DFT results

DD-RSH-CAM predicts that Li2AlInSeS3 in P1 has a calculated band gap of 4.48 eV.
HISS+SOC gives K₂AgNbO₄ in I-4, #82 a calculated band gap of 4.47 eV.
MGGAC gives MgScNO in P4/mmm (at 7.5 GPa) a calculated band gap of 1.54 eV.
HSE06 predicts that ordered Mg₀.₂Cd₀.₂Zn₀.₆Te in R3m, #160 has a calculated band gap of 1.88 eV.
LDA predicts that ordered Al₂Sn₀.₅Si₀.₅Te in I-4, #82 (with the lattice vectors of Al₄SnSiSe₂) has a calculated band gap of 0.62 eV.
HSE06 gives Ti₄Pt in R-3m, #166 (with the lattice vectors of V₄Pt) a calculated band gap of 0.00 eV.
HSE06 predicts that Hg₂Mg₄S₃Se₃ in P3m1, #156 has a calculated band gap of 1.79 eV.
HSE06 predicts that Mg₄PtCuGe₂ in P-6m2, #187 has a calculated band gap of 0.00 eV.
M05-2X predicts that TeS₂ in C2, #5 has a calculated band gap of 4.34 eV.
rSCAN gives In₂AlGaN₃As in Cm, #8 a calculated band gap of 0.00 eV.
HSE06+D3(BJ) predicts that ordered Sb₂Se₂Te₀.₅S₀.₅ in P2/m, #10 has a calculated band gap of 0.17 eV.
HISS+SOC predicts that TaNb2B6 in R-3m has a calculated band gap of 0.00 eV.